Task: estimate the r²SCAN+U result for tetragonal CoSr₂Ge₂O₇ (110) [#113] (Sr-terminated, with 2 O beneath and, on the other side, GeO-terminated, with 2 O beneath).
Answer: mean surface excess energy per unit area 1.09 J m-2, depth of empty surface states below the conduction band minimum 0.53 eV and mean surface stress (fxx + fyy)/2 (tension positive) -0.2 N/m